{"formula": "ordered InSe0.25S0.75", "sg": "Pm-3m, #221", "xc": "PET-MAD-S 1.6 (machine-learned potential)", "remark": "doubtful: the cell and its end members may not have kept one structure", "ΔE_mix vs. Fm-3m InSe and Fm-3m InS [meV/atom]": 8.644}
{"formula": "ordered InSe0.75S0.25", "sg": "Pm-3m, #221", "xc": "SCAN", "remark": "doubtful: it includes the strain energy of another functional's geometry", "ΔE_mix vs. Fm-3m InSe and Fm-3m InS [meV/atom]": 6.610}